Computed values

[mBJ] monoclinic ordered Al₀.₅Ga₀.₅Se in Cm, monoclinic (remark: doubtful): effective mass of electrons = 0.52 m₀
[HSE06] rhombohedral CaLi₄P₂ (calcium lithium phosphide) in R3̄m, rhombohedral: effective mass of electrons = 0.41 m₀
[HSE06] tetragonal Cs₂CuBrCl₆ in I4/mmm, tetragonal, +3% [001]/[100] shear strain: effective mass of electrons = 0.64 m₀
[HSE06] vacancy-ordered double perovskite rubidium hexachloroplatinate(IV), +1% equibiaxial strain in (001), other strain components zero (remark: doubtful: the result may have an error that comes from the set-up or the analysis): effective mass of electrons = 0.73 m₀
[HSE06+D3(BJ)] triclinic C₉H₅N in P1̄, triclinic, ε_biax = -0.75% in the (001) plane (remark: doubtful): effective mass of electrons = 1.26 m₀
[PBEsol] keatite (silicon dioxide) in P4₃2₁2, tetragonal, uniaxial strain ∥ [110]: -3%: effective mass of electrons = 0.54 m₀; vs experiment: SiO2 (amorphous): electron mass 0.5 m_e (film, tunnelling effective mass, thermally grown thin oxide, Fowler-Nordheim tunnelling)
[r2SCAN] rhombohedral Ga₄Al₃As₇ (gallium aluminum arsenide) in R3, rhombohedral, pressure: 6 GPa: effective mass of electrons = 0.34 m₀
[rev-vdW-DF2] monoclinic SbS₂ in C2/m, monoclinic, ε_biax = +1.5% in the (001) plane: effective mass of electrons = 0.46 m₀
[LDA] tetragonal Nb₂Rh₂InSb (niobium rhodium indium antimonide) in I4̄2d, tetragonal (remark: doubtful: the gap is so narrow that the bands may be inverted): effective mass of electrons = 0.18 m₀
[r2SCAN] monoclinic RbScI₄O₁₂ in C2, monoclinic: effective mass of electrons = 1.30 m₀
[HSE06+D3(BJ)] monoclinic Nb₂Sn₃S₁₀ (niobium tin sulfide) in C2/m, monoclinic: effective mass of electrons = 0.61 m₀
[PBEsol] tetragonal CdMgTiSe₄ (cadmium magnesium titanium selenide) in I4̄, tetragonal: effective mass of electrons = 0.59 m₀
[PBEsol] Mg4ZnS5 in R3m, -1.5% uniaxial strain along [11-20]: effective mass of electrons = 0.23 m₀
[r2SCAN] 21R-SiC in R3m, at 6 GPa: effective mass of electrons = 0.48 m₀; vs experiment: SiC (phase not stated) at ambient pressure: electron mass 0.6 m_e (mean value)
[GLLB-SC] orthorhombic PSF₃ (thiophosphoryl trifluoride) in Pmn2₁, orthorhombic: effective mass of electrons = 0.79 m₀
[HSE06+D3(BJ)] C7Cl9N in Fdd2 (remark: doubtful): effective mass of electrons = 4.14 m₀